Computed values

Ga1 S5 Y5 (C2/m)
functional: r²SCAN
4d-projected local density of states at the Fermi level per eV per yttrium atom: 0.15
4s-projected local density of states at the Fermi level per eV per gallium atom: 0.001
4p-projected local density of states at the Fermi level per eV per gallium atom: 0.44
3p-projected local density of states at the Fermi level per eV per sulfur atom: 0.032

Mg5Ag2Ga2 (C2/m)
functional: r²SCAN
real part of the relative permittivity at 633 nm: -12
ε″(633 nm): 29

As1 Ba2 In1 S5 (Cmc21)
functional: r2SCAN + spin-orbit coupling
VB spin splitting: 7 meV
conduction-band spin splitting: 3 meV
conduction-band spin-splitting coefficient α: 0.25 eV Å

Ag3 Ba8 Pt2 (C2/m)
functional: r²SCAN
magnetization M: 0.1 μ_B/atom

Au1 Cu1 Zn3 (Cmcm)
functional: r²SCAN
principal component of the electric field gradient at the copper site: 2.54 ×10²¹ V/m²
EFG asymmetry (Cu): 0.02
magnitude of e²qQ/h at the Cu site: 13.5 MHz
highest nuclear quadrupole resonance frequency of copper: 6.75 MHz

Br6 Cs1 Hg1 Ru1 (C2)
functional: r2SCAN+rVV10
V/N: 37 Å^3/atom

Bi2 Pb1 Rb2 Sn1 (P3m1)
functional: r2SCAN+rVV10
5s-projected electron count per Sn site in the occupied bands: 1.7
centre of gravity of the occupied Sn 5s states with respect to the top of the valence band: -6.85 eV
5p-projected electron count per Sn site in the occupied bands: 2.6
centre of gravity of the occupied Sn 5p states with respect to the top of the valence band: -2.21 eV
6s-projected electron count per Bi site in the occupied bands: 1.7
centre of gravity of the occupied Bi 6s states with respect to the top of the valence band: -10.81 eV

Ba2 Ge1 Te3 (C2/c)
functional: r2SCAN+rVV10
electron effective mass: 0.56 m0

Cs2 Ni2 Pu1 S4 (C2/m)
functional: r²SCAN
μ_Ni: -1.09 Bohr magnetons
μ_Pu: 4.58 Bohr magnetons

Pt5 Sb2 Sr1 (Immm)
functional: r²SCAN
5d-projected electron count per Pt site in the occupied bands: 9.1
occupied Pt 5d band centre relative to EF: -3.27 eV
5s-projected electron count per Sb site in the occupied bands: 1.6
occupied Sb 5s band centre relative to EF: -10.54 eV
5p-projected electron count per Sb site in the occupied bands: 3.4
occupied Sb 5p band centre relative to EF: -4.65 eV

TmCuGe (P63/mmc)
functional: r²SCAN
magnitude of e²qQ/h at the Ge site: 4.34 MHz
highest nuclear quadrupole resonance frequency of germanium: 0.723 MHz

Cu1 Ge2 O6 Zn1 (C2/c)
functional: r²SCAN
E_f: -1.5 eV/atom